First-principles data

- Ni3PtSr2Sb4 (space group P-4m2), neutral Pt on the Sb site (Pt_Sb) (site 2 of 3), vs. pure elements, 30 atoms/cell: MACE-MPA-0 (machine-learned potential) ΔEf 0.3 eV
- InRhRuHf (space group F-43m), neutral Hf-site vacancy (V_Hf), vs. pure elements, 32 atoms/cell: hybrid DFT (HSE06) (remark: doubtful: it includes the strain energy of another functional's geometry) ΔEf 5.8 eV
- PtCo2Fe2 (space group R3m), neutral Fe-site vacancy (V_Fe) (next to 6 Co and 6 Fe), vs. pure elements, 35 atoms/cell: DFT (PBEsol) ΔEf 2.0 eV
- alumina (space group Cm), neutral O-site vacancy (V_O) (2-fold site), O-rich environment, 30 atoms per supercell: PBEsol+D3(BJ) (remark: doubtful: it includes the strain energy of another functional's geometry) ΔEf 5.5 eV
- MgZn7O8 (space group R3m), neutral O vacancy (site 2 of 8), 48-atom cell, from the pure elements: MACE-MPA-0 (machine-learned potential) ΔEf 4.2 eV
- Sn3Ge2Si2 (space group P1), neutral Sn-site vacancy (V_Sn) (next to 1 Ge and 3 Sn), vs. pure elements, 28 atoms/cell: hybrid DFT (HSE06) (remark: doubtful: it includes the strain energy of another functional's geometry) ΔEf 1.6 eV
- HfNbInC (space group P-3m1), neutral C vacancy (next to 6 Nb), 32-atom cell, from the pure elements: rev-vdW-DF2 (remark: doubtful: it includes the strain energy of another functional's geometry) ΔEf 3.2 eV
- ZnN2H4Te (space group P21), neutral H-site vacancy (V_H) (site 4 of 4), vs. pure elements, 32 atoms/cell: r2SCAN+rVV10 ΔEf 1.7 eV
- SnInNi6 (space group P4/mmm), neutral Ni-site vacancy (V_Ni) (next to 8 Ni and 4 Sn), vs. pure elements, 32 atoms/cell: DFT (r2SCAN) (remark: doubtful: it includes the strain energy of another functional's geometry) ΔEf 1.0 eV
- Ca2La3Sn3 (space group P63/mcm), neutral H interstitial, 32-atom cell, from the pure elements: hybrid DFT (HSE06) (remark: doubtful: it includes the strain energy of another functional's geometry) ΔEf -0.9 eV
- CdPdCa (space group Pnma), neutral Pd on the Cd site (Pd_Cd), vs. pure elements, 24 atoms/cell: DFT (PBEsol) ΔEf 0.2 eV
- Ga2ZnCuLa (space group I-4m2), neutral Ga-site vacancy (V_Ga), vs. pure elements, 25 atoms/cell: BEEF-vdW (remark: doubtful: it includes the strain energy of another functional's geometry) ΔEf 1.5 eV